compound  symmetry  theory  N(E) within ~0.4 eV of EF [states/eV per atom]
MoW2S8  P-3m1  rev-vdW-DF2  0.482